TiZrPtSe₆ in #8
functional: rev-vdW-DF2
calculated smallest direct gap: 0.323 eV

Pb₄GeTe₅ in #79
functional: optB88-vdW
calculated smallest direct gap: 0.969 eV

GeSc2Te4 in I-4, on the lattice of GeIn2Te4
functional: TASK
calculated smallest direct gap: 1.378 eV

InAl3P3As in Pmm2
functional: GW (G₀W₀@PBE)
calculated smallest direct gap: 2.146 eV